Calculated properties

| Compound | Case | Functional | Remark | O 1s BE shift (initial state only) vs. mean O BE of the defect-free film [eV] | Initial-state contribution to the O 1s binding energy shift, referenced to the same atom with no defect present [eV] |
|---|---|---|---|---|---|
| a-InGaZnO4 obtained at a quenching rate of 270 K ps⁻¹ | O atom (bonded to 1 In and 2 Zn; 2.87 Å from the defect) at an O vacancy (charge +2; the missing O was bonded to 1 In, 1 Ga and 1 Zn; nearest metals Zn at 2.1 Å, In at 2.5 Å, Ga at 3.0 Å, Ga at 3.1 Å and Ga at 3.5 Å) | r2SCAN | not checked against measurements; a learned potential made the glass; without the cell's charged background, about 0.2 eV higher per unit of positive charge; with the core hole its sign may differ | -0.13 | 0.73 |